Simulation summary

When a neutral Ga-on-Ag antisite defect in monoclinic AgZnGaSe₃ (space group Cm, no. 8) (cell size N_atoms = 36) is calculated with GW (G₀W₀@r²SCAN), the theoretical widest gap near the Fermi level is 1.476 eV and the theoretical gap between filled and empty levels is 1.476 eV.

We ran HSE06+D3(BJ) on Sn2PtS3Se3 (space group P3m1) and found that its theoretical widest gap near the Fermi level is 0.818 eV and its theoretical gap between filled and empty levels is 0.818 eV.

When Ga substituting for Zn (6-fold site) in Zn2VO4 (space group Imma) (1 in 8) is calculated with r²SCAN50 (remark: doubtful), the theoretical widest gap near the Fermi level is 1.629 eV.

We ran hybrid DFT (HSE06) on a neutral Na vacancy defect (4-fold site) in orthorhombic Na₂MgAlF₇ (space group Imma, no. 74) (cell size N_atoms = 44) and found that its theoretical widest gap near the Fermi level is 8.947 eV, its theoretical gap between filled and empty levels is 0.000 eV, its net spin moment of the cell is 1 μB and its largest spin moment on one atom is 0.132 μB.